Calculated properties

| Crystal | Symmetry | Method | Result |
|---|---|---|---|
| hexagonal aluminum monotelluride | P6₃/mmc, No. 194 | HSE06+D3 | computed least direct gap 2.60 eV; density 4.36 g/cm³; energy above competing phases 16 meV/atom |
| rhombohedral Cu₃Au₃Nb₂Se₈ | R3m, No. 160 | r²SCANh | computed least direct gap 1.81 eV; density 6.56 g/cm³; energy above competing phases 30 meV/atom |
| tetragonal barium perrhenate | I4̄, No. 82 | HSE | computed least direct gap 5.56 eV |
| tetragonal PbTiO3 | P4mm | HSE | computed least direct gap 3.98 eV; computed band gap with spin-orbit coupling 3.04 eV |